First-principles data

Formula  Case  Method  Remark  Result
AlN(10-10), with one OH on each top Al and one H on each top N, after adsorbing 8.6 HF per nm²  reaction HF(g) → HF(surface, split or whole), 0.93 nm² cell  rev-vdW-DF2//r2SCAN+rVV10  not checked against measurements; a rebuilt layer, which a real surface needn't reach; the starting surface has a lower form  mean differential reaction energy over the range from zero to this coverage -1.90 eV; interval-averaged reaction energy (coverage from 6.5/nm² to the current coverage) -1.54 eV
initially clean Mo(100) after adsorption of 10.1 N atoms per nm²  reaction NH3(g) → N(surface) + 3/2 H2(g), A = 0.79 nm² per surface cell  r2SCAN+rVV10  this method missed its lab check; a rebuilt layer, which a real surface needn't reach; r2SCAN+rVV10's magnetism here may be an artefact  mean differential reaction energy over the range from zero to this coverage -1.14 eV
rearranged form of fluorinated rutile TiO2(110), with terminal F and bridging F, after replacing 0.9 O per nm² by 2 F each  reaction O(surface) + 2 HF(g) → 2 F(surface) + H2O(g), 1.15 nm² cell  rev-vdW-DF2//r2SCAN+rVV10  not checked against measurements; sensitive to the slab's thickness  mean differential reaction energy over the range from zero to this coverage -0.99 eV
rearranged, initially bare m-HfO2(001) slab with O replaced at an areal density of 5.7 nm⁻² by 2 F per O  reaction O(surface) + F2(g) → 2 F(surface) + 1/2 O2(g), A = 1.05 nm² per surface cell  r2SCAN+rVV10  not checked against measurements  mean differential reaction energy over the range from zero to this coverage -5.64 eV
OH-terminated a-Al2O3 (rearranged) after substitution of Br for 1.8 OH per nm²  reaction OH(surface) + 1/2 Br2(g) → Br(surface) + 1/2 O2(g) + 1/2 H2(g), A = 1.11 nm² per surface cell  RPBE//r2SCAN+rVV10  not checked against measurements; a rebuilt layer, which a real surface needn't reach; one patch of a glass that a learned potential made  mean differential reaction energy over the range from zero to this coverage 1.88 eV
initially bare GaN(10-10), after adsorbing 6.1 HF per nm²  reaction HF(g) → HF(surface, split or whole), 0.99 nm² cell  r2SCAN+rVV10  not checked against measurements  mean differential reaction energy over the range from zero to this coverage -2.85 eV; interval-averaged reaction energy (coverage from 4.1/nm² to the current coverage) -2.66 eV
initially clean Cu(100) after adsorption of 11.8 O atoms per nm²  reaction 1/2 O2(g) → O(surface), A = 1.01 nm² per surface cell  RPBE//r2SCAN+rVV10  r2SCAN+rVV10 missed its lab check; a rebuilt layer, which a real surface needn't reach  mean differential reaction energy over the range from zero to this coverage -1.05 eV; interval-averaged reaction energy (coverage from 7.9/nm² to the current coverage) -0.53 eV
Cl/Si(100), coverage 3.4 Cl nm⁻², adsorbed on the clean p(2×2) buckled-dimer reconstruction  reaction HCl(g) → Cl(surface) + 1/2 H2(g), A = 1.18 nm² per surface cell  rev-vdW-DF2//r2SCAN+rVV10  r2SCAN+rVV10 missed its lab check on metals  mean differential reaction energy over the range from zero to this coverage -1.73 eV
rearranged form of bare β-Ga2O3(010), after replacing 10.2 O per nm² by S  reaction O(surface) + H2S(g) → S(surface) + H2O(g), A = 1.37 nm² per surface cell  HSE06//r2SCAN+rVV10  not checked against measurements; a rebuilt layer, which a real surface needn't reach  mean differential reaction energy over the range from zero to this coverage -0.58 eV; interval-averaged reaction energy (coverage from 7.3/nm² to the current coverage) 0.01 eV
initially bare Ir(111), after adsorbing 5.2 H per nm²  reaction H(g) → H(surface), 0.76 nm² cell  rev-vdW-DF2//r2SCAN+rVV10  r2SCAN+rVV10 missed its lab check  mean differential reaction energy over the range from zero to this coverage -2.91 eV
rearranged form of amorphous Ta2O5 with OH, after adsorbing 6.3 HF per nm²  reaction HF(g) → HF(surface, split or whole), 1.27 nm² cell  r2SCAN+rVV10  not checked against measurements; a rebuilt layer, which a real surface needn't reach; one patch of a glass that a learned potential made  mean differential reaction energy over the range from zero to this coverage -1.25 eV; interval-averaged reaction energy (coverage from 4.7/nm² to the current coverage) -1.14 eV
α-cristobalite SiO2(101) with 4.9 single silanols per nm², in which 3.7 OH per nm² have been replaced by F  reaction OH(surface) + 1/2 F2(g) → F(surface) + 1/2 O2(g) + 1/2 H2(g), A = 1.63 nm² per surface cell  HSE06//r2SCAN+rVV10  not checked against measurements  mean differential reaction energy over the range from zero to this coverage -0.66 eV
hydroxylated bixbyite In2O3(111) (3.4 bridging OH nm⁻²) after exchange of 0.6 OH nm⁻² for F  reaction OH(surface) + 1/2 F2(g) → F(surface) + 1/2 O2(g) + 1/2 H2(g), A = 1.78 nm² per surface cell  RPBE//r2SCAN+rVV10  not checked against measurements  mean differential reaction energy over the range from zero to this coverage -0.83 eV
hydroxylated m-ZrO2(-111) (4.5 bridging OH nm⁻²) after exchange of 1.5 OH nm⁻² for Br  reaction OH(surface) + 1/2 Br2(g) → Br(surface) + 1/2 O2(g) + 1/2 H2(g), A = 1.33 nm² per surface cell  r2SCAN+rVV10  not checked against measurements  mean differential reaction energy over the range from zero to this coverage 1.24 eV
a-Si3N4 with mixed NH2/NH termination (restructured, HCl uptake of 5.2 molecules nm⁻²)  reaction HCl(g) → HCl(surface, split or whole), A = 1.16 nm² per surface cell  HSE06//r2SCAN+rVV10  not checked against measurements; a rebuilt layer, which a real surface needn't reach; its edge-sharing tetrahedra may be unusually reactive; one patch of a glass that a learned potential made  mean differential reaction energy over the range from zero to this coverage -1.23 eV; interval-averaged reaction energy (coverage from 3.4/nm² to the current coverage) -0.94 eV
4H-SiC(0001), with one H on each top Si atom, after replacing 9.2 H per nm² by F  reaction H(surface) + HF(g) → F(surface) + H2(g), A = 0.98 nm² per surface cell  r2SCAN+rVV10  this method missed its lab check on metals; a rebuilt layer, which a real surface needn't reach; on the hexagonally stacked one of this polytype's two terraces  mean differential reaction energy over the range from zero to this coverage -1.39 eV; interval-averaged reaction energy (coverage from 6.1/nm² to the current coverage) -1.40 eV
initially clean Ru(0001) after adsorption of 15.9 F atoms per nm²  reaction F(g) → F(surface), A = 0.76 nm² per surface cell  rev-vdW-DF2//r2SCAN+rVV10  r2SCAN+rVV10 missed its lab check  mean differential reaction energy over the range from zero to this coverage -3.84 eV
initially clean Ag(100) after adsorption of 0.8 Br atoms per nm²  reaction 1/2 Br2(g) → Br(surface), A = 1.33 nm² per surface cell  rev-vdW-DF2//r2SCAN+rVV10  r2SCAN+rVV10 missed its lab check  mean differential reaction energy over the range from zero to this coverage -1.72 eV
initially clean Al(100) after adsorption of 0.8 F atoms per nm²  reaction F(g) → F(surface), A = 1.27 nm² per surface cell  RPBE//r2SCAN+rVV10  r2SCAN+rVV10 missed its lab check  mean differential reaction energy over the range from zero to this coverage -4.83 eV
fluorinated MgO(111) (13.1 bridging F/nm²) after O → 2 F exchange at 6.6 sites per nm²  reaction O(surface) + F2(g) → 2 F(surface) + 1/2 O2(g), A = 0.92 nm² per surface cell  r2SCAN+rVV10  not checked against measurements; a rebuilt layer, which a real surface needn't reach  mean differential reaction energy over the range from zero to this coverage -4.85 eV
monolayer MoS2, after replacing 1.4 S per nm² by F  reaction S(surface) + 1/2 F2(g) → F(surface) + 1/2 S2(g), 1.40 nm² cell  HSE06//r2SCAN+rVV10  not checked against measurements  mean differential reaction energy over the range from zero to this coverage 0.25 eV
initially bare TiN(100), after adsorbing 8.4 F per nm²  reaction F(g) → F(surface), 0.71 nm² cell  r2SCAN+rVV10  not checked against measurements  mean differential reaction energy over the range from zero to this coverage -5.25 eV
initially clean Rh(100) after adsorption of 3.5 O atoms per nm²  reaction H2O(g) → O(surface) + H2(g), A = 1.15 nm² per surface cell  r2SCAN+rVV10  this method missed its lab check; its electronic state is in doubt  mean differential reaction energy over the range from zero to this coverage 0.15 eV
NiAl(110) surface carrying 17.3 adsorbed chlorine atoms per nm², with no adsorbates beforehand  reaction Cl(g) → Cl(surface), A = 0.92 nm² per surface cell  RPBE//r2SCAN+rVV10  r2SCAN+rVV10 missed its lab check; a rebuilt layer, which a real surface needn't reach  mean differential reaction energy over the range from zero to this coverage -2.70 eV